First-principles data

HgCdSiTe₄ (P4̄2₁m); r2SCAN+rVV10; signed distance to the hull of all other phases (positive above) 16 meV/atom
Sc(SCN)S (P4/nmm); r2SCAN+rVV10; atomic volume 20 Å³/atom